Simulation summary

Sn3GeSe4 (P2/c), (110) surface, 10.5 Å film | WC | electron affinity χ: 3.7 eV
AsP3 (Cm), 2D slab, number of layers: 2 | rVV10 (remark: doubtful) | electron affinity χ: 4.8 eV